Calculated properties

| Compound | Symmetry | System | Theory | Remark | Result | measured |
|---|---|---|---|---|---|---|
| monoclinic ordered Sn0.5Ge0.5Pb2 | Cm | - | DFT (PBEsol) | - | electronic density of states near the Fermi level (within about 0.2 eV) 0.226 states/eV per atom | - |
| trigonal Ba6IrO | P-31m | - | DFT (PBEsol) | - | electronic density of states near the Fermi level (within about 0.2 eV) 0.930 states/eV per atom; Voigt–Reuss–Hill shear modulus 5.35 GPa; Hill Young's modulus E_H 14.06 GPa; elastic modulus C11 20.93 GPa; elastic modulus C12 5.48 GPa; elastic modulus C13 5.12 GPa | - |
| orthorhombic VTiTaGe3 | Imm2 | - | optB88-vdW | - | electronic density of states near the Fermi level (within about 0.2 eV) 0.860 states/eV per atom | - |
| monoclinic strontium mononitride | C2/m | - | DFT (PBEsol) | - | electronic density of states near the Fermi level (within about 0.2 eV) 0.523 states/eV per atom | - |
| orthorhombic Pd3Cu3Au2 | Cmmm | +2% biaxial strain in (001), no Poisson relaxation | WC | - | electronic density of states near the Fermi level (within about 0.2 eV) 0.474 states/eV per atom; E(ε) − E(0) 12.43 meV atom⁻¹; average in-plane normal stress (+ tensile, − compressive) 6.431 GPa | - |
| tetragonal Mg3LaZr2 | P4/mmm | - | revTPSS | doubtful | electronic density of states near the Fermi level (within about 0.2 eV) 1.109 states/eV per atom | - |
| tetragonal copper iron sulfide | P-4m2 | lattice parameters set to CuAlS2 values | r2SCAN meta-GGA | - | electronic density of states near the Fermi level (within about 0.2 eV) 0.703 states/eV per atom; mean Fermi velocity ⟨v_F⟩ 2.130 10⁵ m/s; electron spin polarization in an energy window around E_F -41.00 %; largest local spin magnetic moment μ_spin 3.612 μ_B | unstrained CuFeS2 (chalcopyrite, I-42d): ordered moment 3.9 μB (for Fe) |
| HfZr3Sb2As2 | P3m1 | - | DFT-LDA | doubtful | electronic density of states near the Fermi level (within about 0.2 eV) 0.264 states/eV per atom | - |
| hexagonal LaCuPb | P63mc | ε_biax = -0.75% in the (10-10) plane | DFT (PBEsol) | - | electronic density of states near the Fermi level (within about 0.2 eV) 0.188 states/eV per atom; E(ε) − E(0) 0.994 meV atom⁻¹; average in-plane normal stress (+ tensile, − compressive) -0.885 GPa | - |
| tetragonal diniobium nitride | P42/mnm | - | MVS | - | electronic density of states near the Fermi level (within about 0.2 eV) 0.714 states/eV per atom | - |
| orthorhombic ordered Hf0.5Zr0.5Ni2Si2 | Cmmm | - | DFT (PBEsol) | - | electronic density of states near the Fermi level (within about 0.2 eV) 0.588 states/eV per atom | - |
| TaNb2W4Ru | R-3m | - | DFT-LDA | - | electronic density of states near the Fermi level (within about 0.2 eV) 0.628 states/eV per atom | - |